Computed values

A C atom (bonded to 2 H, O and C) of intact adsorbed EtOH on fluorine-terminated m-HfO2(001) with a bridging F density of 7.6 nm⁻² (adsorbed at a surface density of 0.95 × 10¹⁴ per cm²) was studied in HSE06 ΔSCF on r²SCAN+rVV10 geometries (remark: its lab check passed, but had no case like this; one of several forms of this termination; the surface is metastable, as it has a lower form), where its C 1s binding energy (referenced to the vacuum level of the adsorbate-free surface, calibrated to one measured line) equals 292.47 eV. Within r²SCAN ΔSCF on r²SCAN+rVV10 geometries, a C atom (bonded to 3 H and Al; C-Al 1.95 Å) of intact adsorbed AlMe2Cl on bare (101) surface of anatase TiO2 (adsorbed at a surface density of 0.86 × 10¹⁴ per cm²) (remark: its lab check passed, but had no case like this) is found to have a C 1s binding energy (referenced to the vacuum level of the adsorbate-free surface, calibrated to one measured line) of 288.27 eV. Within r²SCAN ΔSCF on r²SCAN+rVV10 geometries, a C atom (bonded to O and W; one of 5 alike) of intact adsorbed W(CO)6 on bare monoclinic ZrO2(-111) (coverage 0.75 per nm²) (remark: its lab check passed, but had no case like this) is found to have a C 1s binding energy (referenced to the vacuum level of the adsorbate-free surface, calibrated to one measured line) of 291.42 eV. Within PBEsol ΔSCF on r²SCAN+rVV10 geometries, a C atom (in C3H10NOSn; bonded to 3 H and Sn) of the adsorbed product of the step O-SnMe(NMe2)2* + H2O → O-SnMe(NMe2)(OH)* + HNMe2 (earlier: SnMe(NMe2)3 binds at O-H and loses NMe2 as HNMe2) on hydroxylated wurtzite ZnO(0001), with 5.6 bridging OH per nm² (coverage 0.92 per nm²) (remark: its lab check passed, but had no case like this; the slab has an unscreened polarization field; the slab's own field lowers the top's lines by roughly 0.2 eV against the substrate's; the product may have lower forms) is found to have a C 1s binding energy (referenced to the vacuum level of the adsorbate-free surface, calibrated to one measured line) of 287.83 eV. Within r²SCAN ΔSCF on r²SCAN+rVV10 geometries, a C atom (in C2H5; bonded to 2 H and C, and to Ga of the surface) of reacted GaEt3 (split into C4H10Ga (on O) and C2H5 (on Ga)) on β-Ga2O3 (010) surface without adsorbates (adsorbed at a surface density of 0.73 × 10¹⁴ per cm²) (remark: its lab check passed, but had no case like this; the surface is metastable, as it has a lower form; other products may be lower) is found to have a C 1s binding energy (referenced to the vacuum level of the adsorbate-free surface, calibrated to one measured line) of 289.39 eV. Within PBEsol ΔSCF on r²SCAN+rVV10 geometries, a C atom (in C12H28HfO4; bonded to H, O and 2 C; C-O 1.48 Å, C-C 1.51 Å) of reacted Hf(OiPr)4 (split into C9H21HfO3 (on O) and C3H7O (on Si)) on amorphous SiO2 with 4.1 OH groups/nm² (adsorbed at a surface density of 0.34 × 10¹⁴ per cm²) (remark: its lab check passed, but had no case like this; one small patch, and a learned potential made the glass; the surface is metastable, as it has a lower form; other products may be lower) is found to have a C 1s binding energy (referenced to the vacuum level of the adsorbate-free surface, calibrated to one measured line) of 292.11 eV. A C atom (in C2H5Al; bonded to 2 H, C and Al) of reacted AlEt3 (split into C2H5Al (on Ga and N) and 2 × C2H5 (on Ga)) on clean GaN(10-10) surface (adsorbed at a surface density of 1.01 × 10¹⁴ per cm²) was studied in PBEsol ΔSCF on r²SCAN+rVV10 geometries (remark: its lab check passed, but had no case like this; other products may be lower), where its C 1s binding energy (referenced to the vacuum level of the adsorbate-free surface, calibrated to one measured line) equals 289.37 eV. Within PBEsol ΔSCF on r²SCAN+rVV10 geometries, a C atom (in a molecule with no bond to the surface; bonded to 3 H and N; one of 2 alike) of intact adsorbed SiMe3(NMe2) on a-Si3N4 with 4.3 NH2/nm² and 4.3 NH/nm² (adsorbed at a surface density of 0.86 × 10¹⁴ per cm²) (remark: its lab check passed, but had no case like this; one small patch, and a learned potential made the glass; the surface is metastable, as it has a lower form) is found to have a C 1s binding energy (referenced to the vacuum level of the adsorbate-free surface, calibrated to one measured line) of 290.14 eV. A C atom (bonded to 3 H and N; one of 4 alike) of intact adsorbed SiMe2(NMe2)2 on pristine Pt(111) (adsorbed at a surface density of 0.94 × 10¹⁴ per cm²) was studied in r²SCAN ΔSCF on r²SCAN+rVV10 geometries (remark: its lab check passed, but had no case like this), where its C 1s binding energy (referenced to the Fermi level, calibrated to one measured line) equals 285.39 eV. A C atom (in a molecule with no bond to the surface; bonded to 3 H and C; one of 6 alike) of intact adsorbed Ir(acac)3 on surface-hydroxylated (0001) α-Al2O3 (areal density of bridging OH = 15.3 nm⁻²) (adsorbed at a surface density of 0.73 × 10¹⁴ per cm²) was studied in HSE06 ΔSCF on r²SCAN+rVV10 geometries (remark: its lab check passed, but had no case like this), where its C 1s binding energy (referenced to the vacuum level of the adsorbate-free surface, calibrated to one measured line) equals 289.58 eV. A C atom (in C4H13HfN2O; bonded to 3 H and N; one of 4 alike) of the adsorbed product of the step O-Hf(NMe2)3* + H2O → O-Hf(NMe2)2(OH)* + HNMe2 (earlier: Hf(NMe2)4 binds at O-H and loses NMe2 as HNMe2) on amorphous InGaZnO4 with 6.9 OH groups/nm² (adsorbed at a surface density of 0.86 × 10¹⁴ per cm²) was studied in HSE06 ΔSCF on r²SCAN+rVV10 geometries (remark: its lab check passed, but had no case like this; one small patch, and a learned potential made the glass; the surface is metastable, as it has a lower form; the product may have lower forms), where its C 1s binding energy (referenced to the vacuum level of the adsorbate-free surface, calibrated to one measured line) equals 290.64 eV. Within PBEsol ΔSCF on r²SCAN+rVV10 geometries, a C atom (in CF2; bonded to 2 F, and to 2 Ta of the surface) of reacted CF3 (split into CF2 (on Ta) and F (on Ta)) on distorted cubic TaN(100) without adsorbates (adsorbed at a surface density of 0.65 × 10¹⁴ per cm²) (remark: its lab check passed, but had no case like this; the thin slab distorts; the surface is metastable, as it has a lower form; the slab is probably too thin, so it may be 0.4 eV off; other products may be lower) is found to have a C 1s binding energy (referenced to the Fermi level, calibrated to one measured line) of 286.08 eV.